Computed values

formula & space group & theory & remark & energy of mixing ΔE$_{mix}$ (reference states: ZrN and VN, both in space group Fm-3m) [meV per atom] \\
\hline
tetragonal ZrVN$_2$ & #123 & AM05 & doubtful: it includes the strain energy of another functional's geometry & 181.9 \\